DFT results

| Crystal | Symmetry | System | Method | Result |
|---|---|---|---|---|
| m-hafnium oxide | - | N_O-Nb_Hf complex, S = 1/2 center of charge -1 and roughly C1 symmetry, on the O site coordinated by 4 Hf at 2.20 Å on average | DFT-HSE06 | net spin on all the Hf atoms 0.05 electrons; net spin on all the N atoms 0.02 electrons; net spin on all the Nb atoms 0.76 electrons; net spin on all the O atoms 0.17 electrons |
| HZO | No. 7 | N_O-Si_Hf complex, polar orthorhombic phase, alternating Hf/Zr (001) layers, charge state +2, S = 1/2, O site coordinated by 2 Hf and 2 Zr (average distance 2.19 Å), approximately C1 symmetry | r2SCAN on HSE06 geometries | net spin on all the Hf atoms 0.00 electrons; net spin on all the N atoms 0.68 electrons; net spin on all the O atoms 0.32 electrons; net spin on all the Si atoms 0.00 electrons; net spin on all the Zr atoms 0.00 electrons |